Computed values

4H-SiC (P63mc), C on Si's site next to Cl on C's site, 4H polytype, charge +1, Cs symmetry by DFT-r2SCAN -> mean separation of the defect's carbon atom from 3 neighbouring carbon atoms 1.613 angstrom, net integrated spin magnetization 0 μ_B